DFT results

[transition-state theory on optB88-vdW//r2SCAN+rVV10] TiN(111) with a full monolayer of O at the next-layer N lattice sites and 1/3 ML H bonded to O, reaction O-H* + WCl5 → O-WCl4* + HCl, 0.93 nm² cell, gas at 10 Pa (remark: r2SCAN+rVV10 missed its lab check on sticking probabilities; a lower path may exist; crowded by its periodic images; includes a surface proton's move; other bonds change too; the adsorbed molecule is an ion): log10(r_net / s⁻¹) per site at 150 °C, competing reactions neglected = 1.0, log10(r_net / s⁻¹) per site at 250 °C, competing reactions neglected = 2.6, log10(r_net / s⁻¹) per site at 350 °C, competing reactions neglected = 2.1, log10(r_net / s⁻¹) per site at 450 °C, competing reactions neglected = 1.7
[transition-state theory on r2SCAN+rVV10] bare Cu(111), reaction RuO4 → RuO4* (between the inhibitors) at a full inhibitor layer of octylphosphonic acid (bound by OctPO3H2 → PC8H18O3* + ½ H2; 5.4 per nm²), less one molecule per cell,, 1.48 nm² cell, gas at 10 Pa (remark: not checked against measurements; from a constrained structure, not a true saddle; the inhibitors move aside, over an unknown barrier; the reference layer relaxed to a lower form; the top may be a constrained point on the way into the layer; with estimated vibrations): log10(r_net / s⁻¹) per site at 150 °C, competing reactions neglected = 2.7, log10(r_net / s⁻¹) per site at 250 °C, competing reactions neglected = 2.3, log10(r_net / s⁻¹) per site at 350 °C, competing reactions neglected = 2.0
[transition-state theory on rev-vdW-DF2//r2SCAN+rVV10] pristine W(110), reaction C6H18NSi2* → CH2* + C5H16NSi2* at a full inhibitor layer of hexamethyldisilazane (bound by SiMe3(NHSiMe3) → Si2C6H18N* + ½ H2; 2.0 per nm²), 1.48 nm² cell (remark: r2SCAN+rVV10 missed its lab check on layers' densities and losses; faster ways of decomposing weren't searched; some of the layer's molecules broke further as it was packed; the product can fall back, so it assumes a further step that takes 1 s; the products may lie far above their lowest places; with estimated vibrations): log10(r_net / s⁻¹) per site at 150 °C, competing reactions neglected = 1.5, log10(r_net / s⁻¹) per site at 250 °C, competing reactions neglected = 1.1, log10(r_net / s⁻¹) per site at 350 °C, competing reactions neglected = 0.8, log10(r_net / s⁻¹) per site at 450 °C, competing reactions neglected = 0.5
[transition-state theory on rev-vdW-DF2//r2SCAN+rVV10] pristine Mo(110), reaction InCp → In* + C5H5* (InCp = (cyclopentadienyl)indium) at a full inhibitor layer of (dimethylamino)trimethylsilane (bound by SiMe3(NMe2) → SiC5H14N* + ½ H2; 2.0 per nm²), 1.54 nm² cell, gas at 10 Pa (remark: not checked against measurements; a higher saddle may lie on the way; from a constrained structure, not a true saddle; the inhibitors move aside, over an unknown barrier; the top may be a constrained point on the way into the layer; with estimated vibrations): log10(r_net / s⁻¹) per site at 150 °C, competing reactions neglected = -4.3, log10(r_net / s⁻¹) per site at 250 °C, competing reactions neglected = -3.5, log10(r_net / s⁻¹) per site at 350 °C, competing reactions neglected = -3.0
[transition-state theory on optB88-vdW//r2SCAN+rVV10] Si(100)-(2×1) surface with one OH and one H per dimer and all OH groups aligned on one side of the row, reaction Si-H* + MoCl5 → Si-MoCl4* + HCl, 1.18 nm² cell, gas at 10 Pa (remark: r2SCAN+rVV10 missed its lab check on sticking probabilities; a lower path may exist; a lower, reacted state exists; includes a surface proton's move; with estimated vibrations): log10(r_net / s⁻¹) per site at 150 °C, competing reactions neglected = -3.2, log10(r_net / s⁻¹) per site at 250 °C, competing reactions neglected = 0.2, log10(r_net / s⁻¹) per site at 350 °C, competing reactions neglected = 1.1, log10(r_net / s⁻¹) per site at 450 °C, competing reactions neglected = 0.9
[transition-state theory on optB88-vdW//r2SCAN+rVV10] model native oxide of W: a-WO3, 4.1 OH nm⁻², reaction C2H5O* + H2O → EtOH + OH* at a full inhibitor layer of ethanol (bound by EtOH + OH* → C2H5O* + H2O; 3.4 per nm²), 1.46 nm² cell, gas at 10 Pa (remark: r2SCAN+rVV10 missed its lab check on layers' densities and losses; a lower path may exist; one patch of a glass that a learned potential made; the loss may only thin the layer): log10(r_net / s⁻¹) per site at 150 °C, competing reactions neglected = -7.4, log10(r_net / s⁻¹) per site at 250 °C, competing reactions neglected = -5.4, log10(r_net / s⁻¹) per site at 350 °C, competing reactions neglected = -4.0, log10(r_net / s⁻¹) per site at 450 °C, competing reactions neglected = -3.0
[transition-state theory on r2SCAN+rVV10] bare C54-TiSi2(001) slab, reaction Hf(NMe2)4 → C8H23HfN4* + H* (by C-H scission; Hf(NMe2)4 = tetrakis(dimethylamido)hafnium) at a full inhibitor layer of pyridine (bound by pyridine → C5H4N* + H*; 3.8 per nm²), less one molecule per cell,, 1.57 nm² cell, gas at 10 Pa (remark: not checked against measurements; assumes that the H is carried off; from a constrained structure, not a true saddle; its electronic state is in doubt; the slab has a lower form; with estimated vibrations): log10(r_net / s⁻¹) per site at 150 °C, competing reactions neglected = -16.4, log10(r_net / s⁻¹) per site at 250 °C, competing reactions neglected = -14.6, log10(r_net / s⁻¹) per site at 350 °C, competing reactions neglected = -13.4
[transition-state theory on r2SCAN+rVV10] a-HfO2 slab with 6.7 surface OH per nm², reaction O-H* + HfCl4 → O-HfCl3* + HCl at a full inhibitor layer of butylamine (bound by BuNH2 + OH* → C4H10N* + H2O; 4.2 per nm²), 1.19 nm² cell, gas at 10 Pa (remark: not checked against measurements; from a constrained structure, not a true saddle; one patch of a glass that a learned potential made; the top may be a constrained point on the way into the layer; with estimated vibrations): log10(r_net / s⁻¹) per site at 150 °C, competing reactions neglected = 2.4, log10(r_net / s⁻¹) per site at 250 °C, competing reactions neglected = 1.8, log10(r_net / s⁻¹) per site at 350 °C, competing reactions neglected = 1.4
[transition-state theory on optB88-vdW//r2SCAN+rVV10] bare Pt(111), reaction Hf(NMe2)4 → C8H23HfN4* + H* (by C-H scission; Hf(NMe2)4 = tetrakis(dimethylamido)hafnium) at a full inhibitor layer of butanal (bound by butanal → C4H7O* + ½ H2; 5.4 per nm²), 1.67 nm² cell, gas at 10 Pa (remark: not checked against measurements; a product has no bond to the surface, and might desorb; an unconfirmed saddle; assumes that the H is carried off; the inhibitors move aside, over an unknown barrier; the reference layer relaxed to a lower form; with estimated vibrations): log10(r_net / s⁻¹) per site at 150 °C, competing reactions neglected = -18.4, log10(r_net / s⁻¹) per site at 250 °C, competing reactions neglected = -16.1, log10(r_net / s⁻¹) per site at 350 °C, competing reactions neglected = -14.4
[transition-state theory on rev-vdW-DF2//r2SCAN+rVV10] a-SiO2 slab with 4.1 surface OH per nm², reaction O-H* + Co(iPr-amd)2 → O-Co(iPr-amd)* + HiPr-amd (Co(iPr-amd)2 = bis(N,N'-diisopropylacetamidinato)cobalt) at a full inhibitor layer of (dimethylamino)trimethylsilane (bound by SiMe3(NMe2) + H* → SiC3H9* + C2H7N; 2.8 per nm²), less one molecule per cell,, 1.45 nm² cell, gas at 10 Pa (remark: not checked against measurements; one patch of a glass that a learned potential made; the slab has a lower form; with estimated vibrations): log10(r_net / s⁻¹) per site at 150 °C, competing reactions neglected = -3.6, log10(r_net / s⁻¹) per site at 250 °C, competing reactions neglected = -3.9, log10(r_net / s⁻¹) per site at 350 °C, competing reactions neglected = -4.0
[transition-state theory on rev-vdW-DF2//r2SCAN+rVV10] pristine Ru(0001), reaction HfCl4 → HfCl3* + Cl* at a full inhibitor layer of isopropanol (bound by iPrOH → C3H7O* + ½ H2; 3.8 per nm²), 1.57 nm² cell, gas at 10 Pa (remark: not checked against measurements; from a constrained structure, not a true saddle; the inhibitors move aside, over an unknown barrier; the top may be a constrained point on the way into the layer; with estimated vibrations): log10(r_net / s⁻¹) per site at 250 °C, competing reactions neglected = -1.6
[transition-state theory on rev-vdW-DF2//r2SCAN+rVV10] native-oxide model for ruthenium consisting of a disordered RuO2 layer on Ru(0001) with 3.8 OH per square nanometre, reaction [C5H5N]* + Ru(tmm)(CO)3 → [C5H5N]Ru(tmm)(CO)2* + CO (Ru(tmm)(CO)3 = tricarbonyl(trimethylenemethane)ruthenium) at a full inhibitor layer of pyridine (bound by pyridine → pyridine*; 1.9 per nm²), less one molecule per cell,, 1.57 nm² cell, gas at 10 Pa (remark: not checked against measurements; a product has no bond to the surface, and might desorb; from a constrained structure, not a true saddle; its electronic state is in doubt; one patch of a glass that a learned potential made; other bonds change too; with estimated vibrations): log10(r_net / s⁻¹) per site at 150 °C, competing reactions neglected = -23.7, log10(r_net / s⁻¹) per site at 250 °C, competing reactions neglected = -19.4, log10(r_net / s⁻¹) per site at 350 °C, competing reactions neglected = -16.5
[transition-state theory on r2SCAN+rVV10] clean NiAl(110), reaction MoOCl4 → MoOCl3* + Cl*, 0.92 nm² cell, gas at 10 Pa (remark: this method missed its lab check on sticking probabilities; the product can fall back, so it assumes a further step that takes 1 s): log10(r_net / s⁻¹) per site at 150 °C, competing reactions neglected = 3.1, log10(r_net / s⁻¹) per site at 250 °C, competing reactions neglected = 2.5, log10(r_net / s⁻¹) per site at 350 °C, competing reactions neglected = 2.0, log10(r_net / s⁻¹) per site at 450 °C, competing reactions neglected = 1.7
[transition-state theory on r2SCAN+rVV10] amorphous MoO3 with 4.1 × 10¹⁴ OH/cm² (model of Mo native oxide), reaction Ru(tmm)(CO)3 → Ru(tmm)(CO)2* + CO (Ru(tmm)(CO)3 = tricarbonyl(trimethylenemethane)ruthenium) at a full inhibitor layer of butylphosphonic acid (bound by BuPO3H2 + OH* → PC4H10O3* + H2O; 3.4 per nm²), less one molecule per cell,, 1.46 nm² cell, gas at 10 Pa (remark: not checked against measurements; a structure isn't fully relaxed; from a constrained structure, not a true saddle; one patch of a glass that a learned potential made; the reference layer relaxed to a lower form; with estimated vibrations): log10(r_net / s⁻¹) per site at 150 °C, competing reactions neglected = -20.8, log10(r_net / s⁻¹) per site at 250 °C, competing reactions neglected = -16.8, log10(r_net / s⁻¹) per site at 350 °C, competing reactions neglected = -14.0
[transition-state theory on rev-vdW-DF2//r2SCAN+rVV10] germanium (100) surface, 2×1 dimer reconstruction, with one hydrogen atom on each dimer atom, reaction Mo(CO)6 → Mo(CO)5* + CO, 1.28 nm² cell, gas at 10 Pa (remark: this method missed its lab check on sticking probabilities): log10(r_net / s⁻¹) per site at 150 °C, competing reactions neglected = -11.6, log10(r_net / s⁻¹) per site at 250 °C, competing reactions neglected = -9.2, log10(r_net / s⁻¹) per site at 350 °C, competing reactions neglected = -7.6, log10(r_net / s⁻¹) per site at 450 °C, competing reactions neglected = -6.4
[transition-state theory on ωB97M-V//r2SCAN+rVV10] a-Al2O3 slab with 7.2 surface OH per nm², reaction O-[C8H11O2Si]* + MoO2Cl2 → O-MoOCl2(O[C8H11O2Si])* at a full inhibitor layer of trimethoxy(phenyl)silane (bound by SiPh(OMe)3 + H* → SiC8H11O2* + CH4O; 1.8 per nm²), 1.11 nm² cell, gas at 10 Pa (remark: not checked against measurements; a higher saddle may lie on the way; an unconfirmed saddle; one patch of a glass that a learned potential made; the product can fall back, so it assumes a further step that takes 1 s; the slab has a lower form; with estimated vibrations): log10(r_net / s⁻¹) per site at 250 °C, competing reactions neglected = -4.8, log10(r_net / s⁻¹) per site at 400 °C, competing reactions neglected = -7.0, log10(r_net / s⁻¹) per site at 550 °C, competing reactions neglected = -8.3
[transition-state theory on HSE06-D3(BJ)//r2SCAN+rVV10] hydroxylated monoclinic ZrO2(-111) with 4.5 bridging OH nm⁻², reaction O-H* + Ru(acac)3 → O-Ru(acac)2* + Hacac (Ru(acac)3 = tris(acetylacetonato)ruthenium), 1.33 nm² cell, gas at 10 Pa (remark: r2SCAN+rVV10 missed its lab check on sticking probabilities; a lower, reacted state exists; an upper limit; crowded by its periodic images): log10(r_net / s⁻¹) per site at 150 °C, competing reactions neglected = 1.9, log10(r_net / s⁻¹) per site at 250 °C, competing reactions neglected = 2.2, log10(r_net / s⁻¹) per site at 350 °C, competing reactions neglected = 1.2, log10(r_net / s⁻¹) per site at 450 °C, competing reactions neglected = 0.5
[transition-state theory on rev-vdW-DF2//r2SCAN+rVV10] Cu2O(100) with 5.6 bridging OH per nm² (a model of copper's native oxide), carrying the product of O-H* + CoCp2 → O-Co(C5H5)* + CpH, reaction Co(C5H5)* + H2 → CoH(C5H5)* + H* (with that H on an atom that held the fragment), 1.43 nm² cell, gas at 10 Pa (remark: not checked against measurements; a bond of the adsorbed molecule is much longer than in the gas; a spin crossing wasn't calculated; the precursor's own reaction is doubtful; the product can fall back, so it assumes a further step that takes 1 s): log10(r_net / s⁻¹) per site at 150 °C, competing reactions neglected = -2.7, log10(r_net / s⁻¹) per site at 250 °C, competing reactions neglected = -3.3, log10(r_net / s⁻¹) per site at 350 °C, competing reactions neglected = -4.4, log10(r_net / s⁻¹) per site at 450 °C, competing reactions neglected = -5.3
[transition-state theory on r2SCAN+rVV10] bare cubic-phase TaN(100) with a distortion, reaction HfCpCl3 → C5H4Cl3Hf* + H* (by C-H scission, on the surface's metal atoms; HfCpCl3 = trichloro(cyclopentadienyl)hafnium), 1.54 nm² cell, gas at 10 Pa (remark: this method missed its lab check on sticking probabilities; a structure isn't fully relaxed; its electronic state is in doubt; the ideal slab's distortion is peculiar to this cell; with estimated vibrations): log10(r_net / s⁻¹) per site at 150 °C, competing reactions neglected = 0.5, log10(r_net / s⁻¹) per site at 250 °C, competing reactions neglected = 2.8, log10(r_net / s⁻¹) per site at 350 °C, competing reactions neglected = 3.9, log10(r_net / s⁻¹) per site at 450 °C, competing reactions neglected = 4.0
[transition-state theory on HSE06-D3(BJ)//r2SCAN+rVV10] (0001) surface of wurtzite CoO bearing 5.7 bridging OH groups per square nanometre, representing cobalt native oxide, reaction O-H* + Hf(NMe2)4 → O-Hf(NMe2)3* + HNMe2 (Hf(NMe2)4 = tetrakis(dimethylamido)hafnium) at a full inhibitor layer of bis(dimethylamino)dimethylsilane (bound by SiMe2(NMe2)2 + H* → SiC4H12N* + C2H7N; 2.8 per nm²), less one molecule per cell,, 1.40 nm² cell, gas at 10 Pa (remark: not checked against measurements; from a constrained structure, not a true saddle; with estimated vibrations): log10(r_net / s⁻¹) per site at 150 °C, competing reactions neglected = -3.9, log10(r_net / s⁻¹) per site at 250 °C, competing reactions neglected = -4.2, log10(r_net / s⁻¹) per site at 350 °C, competing reactions neglected = -4.4
[transition-state theory on optB88-vdW//r2SCAN+rVV10] amorphous Si3N4 with surface densities of 4.3 NH2 and 4.3 NH per nm², reaction N-H* + Ru(EtCp)2 → N-Ru(EtCp)* + EtCpH (Ru(EtCp)2 = bis(ethylcyclopentadienyl)ruthenium) at a full inhibitor layer of phenol (bound by phenol → C6H5O* + H*; 1.7 per nm²), less one molecule per cell,, 1.16 nm² cell, gas at 10 Pa (remark: not checked against measurements; an unconfirmed saddle; its edge-sharing tetrahedra may be unusually reactive; one patch of a glass that a learned potential made; the slab has a lower form; with estimated vibrations): log10(r_net / s⁻¹) per site at 150 °C, competing reactions neglected = -19.7, log10(r_net / s⁻¹) per site at 250 °C, competing reactions neglected = -13.3, log10(r_net / s⁻¹) per site at 350 °C, competing reactions neglected = -10.5
[transition-state theory on rev-vdW-DF2//r2SCAN+rVV10] (0001) facet of hexagonal La2O3 bearing 10.0 hydroxyl (OH) groups per square nanometer, reaction O-H* + Hf(NMe2)4 → O-Hf(NMe2)3* + HNMe2 (Hf(NMe2)4 = tetrakis(dimethylamido)hafnium) at a full inhibitor layer of butanethiol (bound by BuSH + OH* → C4H9S* + H2O; 5.8 per nm²), less one molecule per cell,, 1.20 nm² cell, gas at 10 Pa (remark: not checked against measurements; from a constrained structure, not a true saddle; the final products' energy is unknown; the slab has a lower form; the surface has many forms, and lower ones may exist; with estimated vibrations): log10(r_net / s⁻¹) per site at 150 °C, competing reactions neglected = -65.1, log10(r_net / s⁻¹) per site at 250 °C, competing reactions neglected = -54.2, log10(r_net / s⁻¹) per site at 350 °C, competing reactions neglected = -46.8
[transition-state theory on rev-vdW-DF2//r2SCAN+rVV10] MoO2(acac)2-exposed amorphous TiO2 (4.1 OH·nm⁻²) carrying O-MoO2(acac)* from reaction with O-H*, with Hacac released, reaction MoO2(acac)* + H2 → MoHO2* + Hacac, 1.46 nm² cell, gas at 10 Pa (remark: not checked against measurements; a higher saddle may lie on the way; one patch of a glass that a learned potential made; the precursor's own reaction is doubtful): log10(r_net / s⁻¹) per site at 150 °C, competing reactions neglected = -15.1, log10(r_net / s⁻¹) per site at 250 °C, competing reactions neglected = -11.3, log10(r_net / s⁻¹) per site at 350 °C, competing reactions neglected = -8.9, log10(r_net / s⁻¹) per site at 450 °C, competing reactions neglected = -7.3
[transition-state theory on optB88-vdW//r2SCAN+rVV10] bare Rh(111), reaction MoOCl4 → MoCl4* + O*, 0.99 nm² cell, gas at 10 Pa (remark: r2SCAN+rVV10 missed its lab check on sticking probabilities; a lower path may exist; a lower, reacted state exists; its electronic state is in doubt; r2SCAN+rVV10's magnetism here may be an artefact; the product can fall back, so it assumes a further step that takes 1 s; with estimated vibrations): log10(r_net / s⁻¹) per site at 150 °C, competing reactions neglected = -4.9, log10(r_net / s⁻¹) per site at 250 °C, competing reactions neglected = -4.0, log10(r_net / s⁻¹) per site at 350 °C, competing reactions neglected = -3.4, log10(r_net / s⁻¹) per site at 450 °C, competing reactions neglected = -2.9
[transition-state theory on optB88-vdW//r2SCAN+rVV10] CoSi2(111) terminating in a Si-Co-Si sandwich layer, without adsorbates, reaction Ru(tmm)(CO)3 → Ru(tmm)(CO)2* + CO* (with further changes of bonds; Ru(tmm)(CO)3 = tricarbonyl(trimethylenemethane)ruthenium), 1.10 nm² cell, gas at 10 Pa (remark: r2SCAN+rVV10 missed its lab check on sticking probabilities; a higher saddle may lie on the way; a lower path may exist; a lower, reacted state exists; includes a rearrangement of the surface; other bonds change too; the adsorbed molecule has a nearly broken bond; the product can fall back, so it assumes a further step that takes 1 s): log10(r_net / s⁻¹) per site at 150 °C, competing reactions neglected = 0.8, log10(r_net / s⁻¹) per site at 250 °C, competing reactions neglected = 0.7, log10(r_net / s⁻¹) per site at 350 °C, competing reactions neglected = 0.7, log10(r_net / s⁻¹) per site at 450 °C, competing reactions neglected = 0.3
[transition-state theory on HSE06-D3(BJ)//r2SCAN+rVV10] hydroxylated (0001) face of hexagonal wurtzite ZnO with OH in bridging positions at 5.6 groups per nm², reaction Ru(dmbd)(CO)3 → RuC9H10O3* (in which the surface's O-H bond parts; Ru(dmbd)(CO)3 = tricarbonyl(2,3-dimethylbutadiene)ruthenium), 1.08 nm² cell, gas at 10 Pa (remark: r2SCAN+rVV10 missed its lab check on sticking probabilities; a lower, reacted state exists; the polar slab has an unscreened field; the product can fall back, so it assumes a further step that takes 1 s): log10(r_net / s⁻¹) per site at 150 °C, competing reactions neglected = -0.8, log10(r_net / s⁻¹) per site at 250 °C, competing reactions neglected = -3.8, log10(r_net / s⁻¹) per site at 350 °C, competing reactions neglected = -5.9, log10(r_net / s⁻¹) per site at 450 °C, competing reactions neglected = -7.4
[transition-state theory on optB88-vdW//r2SCAN+rVV10] GaN(0001) with 0.75 ML OH + 0.25 ML H2O on the surface Ga atoms, reaction O-H* + HfCl4 → O-HfCl3* + HCl, 1.05 nm² cell, gas at 10 Pa (remark: r2SCAN+rVV10 missed its lab check on sticking probabilities; a lower path may exist; includes a surface proton's move; other bonds change too; the polar slab has an unscreened field; the slab has a lower form): log10(r_net / s⁻¹) per site at 150 °C, competing reactions neglected = 4.2, log10(r_net / s⁻¹) per site at 250 °C, competing reactions neglected = 4.1, log10(r_net / s⁻¹) per site at 350 °C, competing reactions neglected = 4.1, log10(r_net / s⁻¹) per site at 450 °C, competing reactions neglected = 4.0